pristine Ru(0001) against a methylated amorphous SiO₂ model of SiOCH bearing 2.8 Si-CH₃ and 1.4 OH groups per nm², initial uptake of bis(ethylcyclopentadienyl)ruthenium after the inhibitor 1,2,4-triazole (100 Pa; a layer with a one-molecule gap in each cell wherever it stays), 10 Pa precursor partial pressure; transition-state theory on r2SCAN+rVV10 (no better than guessing on published processes) (remark: this method missed its lab check on sticking probabilities; first steps on ideal surfaces, not a film's selectivity; one patch of a glass that a learned potential made; the limits are for a further step that takes 1 s or no time; the slab may have a lower form; this approach missed its lab check on selectivity; uptake on Ru(0001) may be too high; uptake on SiOCH may be too high); lower limit of log10 of the uptake-rate ratio Ru(0001)/SiOCH at 150 °C 18.8; upper end of the range of log10(rate on Ru(0001) / rate on SiOCH) for uptake at 150 °C 22.8